DFT results

We ran PBEsol on a (110) superlattice composed of the perovskites SrTiO3 and SrSnO3 (layer thicknesses of 1 and 1 cation planes, no external stress, P21 phase, pseudocubic a ≤ b) (remark: the same calculation in PBEsol on the r2SCAN+rVV10 structure missed its lab check) and found that its a-axis high-frequency permittivity ε∞ is 4.90, its relative permittivity at optical frequencies for E ∥ b is 4.93 and its high-frequency dielectric constant along c is 4.77.

When (Bi, Sc) co-substituted perovskite CaTiO3 (1 Bi on Ca sites and 1 Sc on Ti sites per 8 formula units) (SQS, no configurational averaging, zero stress, space group: P1, pseudocubic axes: a ≤ b ≤ c) is calculated with PBEsol on r²SCAN+rVV10 geometries (remark: this method missed its lab check), the a-axis high-frequency permittivity ε∞ is 6.08, the relative permittivity at optical frequencies for E ∥ b is 6.06 and the high-frequency dielectric constant along c is 6.09.